DFT results

Q: What does rev-vdW-DF2//r2SCAN+rVV10 give for the removal of one surface atom as HfBr4(g) on initially clean m-HfO2(001) with 8.5 HBr/nm² adsorbed (rearranged structure) (cell area 1.05 nm²) (remark: not checked against measurements; a rebuilt layer, which a real surface needn't reach; an upper bound)?
A: The lowest-energy removal cost among the sites examined, any ligands taken off the surface is 1.65 eV.

Q: What does HSE06//r2SCAN+rVV10 give for the removal of one surface atom as MgBr2(g) on MgO(100) slab with 5.7 HBr per nm² adsorbed on its originally bare surface (cell area 1.41 nm²) (remark: not checked against measurements; a rebuilt layer, which a real surface needn't reach; an upper bound)?
A: The lowest-energy removal cost among the sites examined, any ligands taken off the surface is 2.05 eV.

Q: What does rev-vdW-DF2//r2SCAN+rVV10 give for the removal of one surface atom as SiF3(g) on Si(110), with one H on each top Si atom, after adsorbing 2.4 HF per nm² (1.25 nm² cell) (remark: not checked against measurements; a rebuilt layer, which a real surface needn't reach; an upper bound)?
A: The lowest-energy removal cost among the sites examined, any ligands taken off the surface is 3.04 eV.

Task: estimate the r2SCAN+rVV10 result for the removal of one surface atom as GeF4(g) on initially bare Si0.5Ge0.5(100), with buckled dimers (p(2×2)), after adsorbing 4.9 HF per nm² (cell area 1.23 nm²) (remark: not checked against measurements; a rebuilt layer, which a real surface needn't reach; an upper bound; one random arrangement of the alloy).
Answer: lowest-energy removal cost among the sites examined, any ligands taken off the surface 10.12 eV

Task: estimate the rev-vdW-DF2//r2SCAN+rVV10 result for the removal of one surface atom as SO2(g) on MoS2 monolayer after replacement of 2.9 S/nm² with 2 O per S (cell area 1.40 nm²) (remark: not checked against measurements; a rebuilt layer, which a real surface needn't reach; an upper bound; this coverage is unstable against its neighbours, or a lower structure was missed).
Answer: lowest-energy removal cost among the sites examined, any ligands taken off the surface -0.29 eV

Q: What does HSE06//r2SCAN+rVV10 give for the removal of one surface atom as NH3(g) on GaN(0001) surface precovered with 3/4 ML OH and 1/4 ML H2O atop Ga, with 1.9 HF per nm² then adsorbed (cell area 1.05 nm²) (remark: not checked against measurements; an upper bound; the polar slab has an unscreened field; the starting surface has a lower form)?
A: The lowest-energy removal cost among the sites examined, any ligands taken off the surface is 2.21 eV.

Q: What does RPBE//r2SCAN+rVV10 give for the removal of one surface atom as Mo(g) on initially clean Mo(110) after adsorption of 7.2 N atoms per nm² (cell area 0.84 nm²) (remark: not checked against measurements; an upper bound)?
A: The lowest-energy removal cost among the sites examined, any ligands taken off the surface is 5.87 eV.

Task: estimate the HSE06//r2SCAN+rVV10 result for the removal of one surface atom as InCl3(g) on rearranged OH-terminated amorphous InGaZnO4 after adsorption of 6.9 HCl/nm² (cell area 1.16 nm²) (remark: not checked against measurements; a rebuilt layer, which a real surface needn't reach; an upper bound; one patch of a glass that a learned potential made).
Answer: lowest-energy removal cost among the sites examined, any ligands taken off the surface 2.04 eV

Task: estimate the HSE06//r2SCAN+rVV10 result for the removal of one surface atom as LaF3(g) on reconstructed hydroxylated hexagonal La2O3(0001) with OH groups after adsorption of 6.7 HF/nm² (cell area 1.20 nm²) (remark: not checked against measurements; a rebuilt layer, which a real surface needn't reach; an upper bound).
Answer: lowest-energy removal cost among the sites examined, any ligands taken off the surface 4.67 eV

Task: estimate the r2SCAN+rVV10 result for the removal of one surface atom as RuCl(g) on initially clean Ru(0001) after adsorption of 11.9 Cl atoms per nm² (cell area 0.76 nm²) (remark: not checked against measurements; an upper bound).
Answer: lowest-energy removal cost among the sites examined, any ligands taken off the surface 6.92 eV

Task: estimate the rev-vdW-DF2//r2SCAN+rVV10 result for the removal of one surface atom as TiF4(g) on rearranged form of fluorinated rutile TiO2(110), with terminal F and bridging F, after adsorbing 7.0 HF per nm² (1.15 nm² cell) (remark: not checked against measurements; a rebuilt layer, which a real surface needn't reach; an upper bound; sensitive to the slab's thickness).
Answer: lowest-energy removal cost among the sites examined, any ligands taken off the surface 1.06 eV

Q: What does RPBE//r2SCAN+rVV10 give for the removal of one surface atom as InCl(g) on Cl-covered InP(110) at a coverage of 5.4 Cl atoms/nm², starting from the clean surface (cell area 1.47 nm²) (remark: not checked against measurements; a rebuilt layer, which a real surface needn't reach; an upper bound)?
A: The lowest-energy removal cost among the sites examined, any ligands taken off the surface is 1.24 eV.

Q: What does RPBE//r2SCAN+rVV10 give for the removal of one surface atom as Cu(g) on initially bare Cu(110), after adsorbing 1.4 I per nm² (0.72 nm² cell) (remark: not checked against measurements; an upper bound)?
A: The lowest-energy removal cost among the sites examined, any ligands taken off the surface is 3.16 eV.

Q: What does RPBE//r2SCAN+rVV10 give for the removal of one surface atom as GaBr3(g) on hydroxylated β-Ga2O3(010) (starting terminal/bridging OH = 5.8/5.8 nm⁻²) with Br substituting for OH at a coverage of 8.7 Br nm⁻² (cell area 1.37 nm²) (remark: not checked against measurements; a rebuilt layer, which a real surface needn't reach; an upper bound)?
A: The lowest-energy removal cost among the sites examined, any ligands taken off the surface is -0.06 eV.

Q: What does HSE06//r2SCAN+rVV10 give for the removal of one surface atom as ZrCl4(g) on initially clean monoclinic ZrO2(-111) with 5.3 O per nm² each replaced by 2 Cl (cell area 1.33 nm²) (remark: not checked against measurements; a rebuilt layer, which a real surface needn't reach; an upper bound)?
A: The lowest-energy removal cost among the sites examined, any ligands taken off the surface is 0.55 eV.

Q: What does r2SCAN+rVV10 give for the removal of one surface atom as PtCl4(g) on initially clean Pt(110) after adsorption of 18.4 Cl atoms per nm² (cell area 0.87 nm²) (remark: not checked against measurements; a rebuilt layer, which a real surface needn't reach; an upper bound)?
A: The lowest-energy removal cost among the sites examined, any ligands taken off the surface is 4.00 eV.

Q: What does r2SCAN+rVV10 give for the removal of one surface atom as AgCl(g) on initially clean Ag(111) after adsorption of 13.9 Cl atoms per nm² (cell area 0.86 nm²) (remark: not checked against measurements; a rebuilt layer, which a real surface needn't reach; an upper bound)?
A: The lowest-energy removal cost among the sites examined, any ligands taken off the surface is 2.91 eV.

Task: estimate the rev-vdW-DF2//r2SCAN+rVV10 result for the removal of one surface atom as SiH4(g) on 4H-SiC(0001), with one H on each top Si atom, after adsorbing 8.1 H per nm² (cell area 0.98 nm²) (remark: not checked against measurements; a rebuilt layer, which a real surface needn't reach; an upper bound; on the hexagonally stacked one of this polytype's two terraces).
Answer: lowest-energy removal cost among the sites examined, any ligands taken off the surface 2.35 eV

Q: What does r2SCAN+rVV10 give for the removal of one surface atom as SiCl4(g) on α-quartz SiO2(0001), 9.7 geminal silanols/nm², after 3.5 OH/nm² were exchanged for Cl (cell area 1.44 nm²) (remark: not checked against measurements; an upper bound)?
A: The lowest-energy removal cost among the sites examined, any ligands taken off the surface is 8.02 eV.

Task: estimate the HSE06//r2SCAN+rVV10 result for the removal of one surface atom as SnF4(g) on F-substituted fluorinated rutile SnO2(110) (3.1 O/nm² replaced, 2 F per O, starting from 4.7 terminal and 4.7 bridge-bonded F/nm²) (cell area 1.29 nm²) (remark: not checked against measurements; a rebuilt layer, which a real surface needn't reach; an upper bound; sensitive to the slab's thickness).
Answer: lowest-energy removal cost among the sites examined, any ligands taken off the surface 0.43 eV

Task: estimate the rev-vdW-DF2//r2SCAN+rVV10 result for the removal of one surface atom as NH3(g) on AlN(0001) surface precovered with 3/4 ML NH2 and 1/4 ML NH3 atop Al, with 1.0 HF per nm² then adsorbed (cell area 1.00 nm²) (remark: not checked against measurements; an upper bound; the polar slab has an unscreened field).
Answer: lowest-energy removal cost among the sites examined, any ligands taken off the surface 0.32 eV

Task: estimate the RPBE//r2SCAN+rVV10 result for the removal of one surface atom as H2O(g) on (10-10) surface of wurtzite ZnO with 6.0 HBr per nm² adsorbed on the bare surface (cell area 1.34 nm²) (remark: not checked against measurements; a rebuilt layer, which a real surface needn't reach; an upper bound).
Answer: lowest-energy removal cost among the sites examined, any ligands taken off the surface 0.67 eV

Task: estimate the RPBE//r2SCAN+rVV10 result for the removal of one surface atom as H2O(g) on hydroxylated α-Al2O3(0001), with 15.3 bridging OH per nm², after adsorbing 4.4 HCl per nm² (1.37 nm² cell) (remark: not checked against measurements; an upper bound).
Answer: lowest-energy removal cost among the sites examined, any ligands taken off the surface 0.85 eV

Task: estimate the RPBE//r2SCAN+rVV10 result for the removal of one surface atom as Ru(g) on O-covered RuAl(110) at a coverage of 4.0 O atoms/nm², starting from the clean surface (cell area 1.00 nm²) (remark: not checked against measurements; an upper bound; r2SCAN+rVV10's magnetism here may be an artefact; this coverage is unstable against its neighbours, or a lower structure was missed).
Answer: lowest-energy removal cost among the sites examined, any ligands taken off the surface 6.23 eV